Calculated properties

Q: What does LAK on r2SCAN geometries give for an O atom (neighbours Ga at 1.87 Å (which has 4 O), Ga at 1.91 Å (4 O), Zn at 1.94 Å (4 O); 2.72 Å from the defect) at an O vacancy holding one H (charge 0; as H on metal; the missing O was bonded to 2 Ga and 1 Zn; nearest metals Ga at 1.6 Å, Zn at 1.8 Å, Ga at 3.0 Å, Zn at 3.3 Å and Ga at 3.4 Å) in amorphous Ga-Zn-O with Ga:Zn = 2:1 (remark: not checked against measurements; a learned potential made the glass; this form is never the stable one in HSE06)?
A: The isotropic ¹⁷O hyperfine constant a_iso is -117 MHz, the principal ¹⁷O HFCC (smallest in magnitude) is -103 MHz, the ¹⁷O hyperfine coupling A_yy (intermediate-magnitude principal value) is -103 MHz and the largest-magnitude principal component of the oxygen-17 hyperfine interaction is -145 MHz.

Task: estimate the LAK on r2SCAN geometries result for an O atom (neighbours Zn at 2.07 Å (which has 5 O), In at 2.09 Å (4 O), In at 2.12 Å (5 O), Zn at 2.13 Å (4 O); 2.48 Å from the defect) at an O vacancy holding one H (charge 0; as H on metal; the missing O was bonded to 2 In and 1 Zn; nearest metals In at 2.0 Å, In at 2.0 Å, Zn at 2.2 Å, Ga at 2.9 Å and Ga at 3.0 Å) in InGaZnO4 with an amorphous structure (remark: not checked against measurements; a learned potential made the glass; it may ionize in a larger cell; this form is never the stable one in HSE06).
Answer: isotropic ¹⁷O hyperfine constant a_iso -31.7 MHz, principal ¹⁷O HFCC (smallest in magnitude) -21.5 MHz, ¹⁷O hyperfine coupling A_yy (intermediate-magnitude principal value) -22.0 MHz and largest-magnitude principal component of the oxygen-17 hyperfine interaction -51.5 MHz

Task: estimate the LAK on r2SCAN geometries result for an O atom (neighbours Ga at 1.87 Å (which has 4 O), Zn at 1.98 Å (4 O), In at 2.12 Å (4 O), Zn at 2.20 Å (5 O); 3.85 Å from the defect) at an O vacancy holding one H (charge 0; as H on metal; the missing O was bonded to 2 In and 2 Zn; nearest metals In at 2.0 Å, Zn at 2.1 Å, In at 2.2 Å, Zn at 2.2 Å and Zn at 3.5 Å) in amorphous In-Ga-Zn oxide (In:Ga:Zn = 1:1:2) (remark: not checked against measurements; a learned potential made the glass; this form is never the stable one in HSE06).
Answer: isotropic ¹⁷O hyperfine constant a_iso -58.7 MHz, principal ¹⁷O HFCC (smallest in magnitude) -48.8 MHz, ¹⁷O hyperfine coupling A_yy (intermediate-magnitude principal value) -49.1 MHz and largest-magnitude principal component of the oxygen-17 hyperfine interaction -78.1 MHz